2H-tantalum disulphide / optB86b-vdW / theoretical band gap 0.00 eV